KNbS2 in P6_3/mmc, No. 194; HSE06; theoretical band gap: 1.2 eV
MgTa7O12 in R3, No. 146; PBEsol; density: 9.34 g/cm³; energy above competing phases: 33 meV/atom; states at Fermi level: 0.43 per eV per atom
K2InGaSn4 in P2_12_12_1, No. 19; perturbation theory (r2SCAN); electronic permittivity, as AMSET was given it: 19.6
Sc2Zn2O in Fd-3m, No. 227; r2SCAN+rVV10; bulk modulus: 86 GPa
ScOsGe in P-62m; r2SCAN; formation energy: -0.7 eV per atom
Sr3FeWMoO9 in P4mm; r2SCAN; volume: 13 Å³ per atom
PbSb2Te4(0001) surface in R-3m, No. 166; r2SCAN+rVV10; ionization potential: 5.3 eV
FeCoSi2(11-20) surface in R3, No. 146; r2SCAN; surface energy: 2.2 J/m²
NiPtRhIrO6 in R3, No. 146; Meep, on r2SCAN+U with the gap of HSE06; wire-grid extinction ratio at 365 nm: 32.7 dB; wire-grid transmittance at 365 nm: 64 %
Co3Ni12Ga in Im-3m; r2SCAN; largest atomic moment: 2.08 μB; magnetisation: 0.94 T; size of the spin polarisation at Fermi level: 68 %; lead of parallel spins over the best other order: 33 meV per magnetic atom
SnGeSi2 in I-42d, temperature: 300, mass of: Si, mass: 72.6; Boltzmann equation in the hybrid HSE06, with Si's mass set to 72.6; share of the lattice thermal conductivity that is tunnelling between modes at 300 K by the Boltzmann equation in HSE06, with one element's mass changed: 0.78 %; share of the heat-carrying phonons' scattering that is by four-phonon collisions at 300 K by the Boltzmann equation in HSE06, with one element's mass changed: 6.2 %; free path beyond which half of the heat is carried at 300 K by the Boltzmann equation in HSE06, with one element's mass changed: 405.3 nm; lattice thermal conductivity along a at 300 K by the Boltzmann equation in HSE06, with one element's mass changed: 35.68 W/(m K); lattice thermal conductivity along b at 300 K by the Boltzmann equation in HSE06, with one element's mass changed: 35.68 W/(m K); lattice thermal conductivity along c at 300 K by the Boltzmann equation in HSE06, with one element's mass changed: 32.55 W/(m K)
Ag4CuI5 in C2/m, No. 12; r2SCAN+rVV10; bulk modulus: 20 GPa
K2PrSbS4(101) surface in C2, No. 5; r2SCAN; surface energy: 0.3 J/m²
KCuSc2Te4 in Cmcm; HSE06; volume: 29 Å³ per atom
Zn2GaO2N in Cmc21; Boltzmann equation in r2SCAN; share of the lattice thermal conductivity that is tunnelling between modes at 300 K by the Boltzmann equation in r2SCAN: 0.66 %; ratio of the best direction's lattice thermal conductivity to the worst's at 300 K by the Boltzmann equation in r2SCAN: 1.21; lattice thermal conductivity in its worst direction at 300 K by the Boltzmann equation in r2SCAN: 33.18 W/(m K); mean width of the phonons, as a share of their frequency, at 300 K by the Boltzmann equation in r2SCAN: 1.01 %; mean lattice thermal conductivity in r2SCAN at 300 K: 36.9 W/(m K)
MnIr2Se4 in Fd-3m, No. 227; r2SCAN; bulk modulus: 94 GPa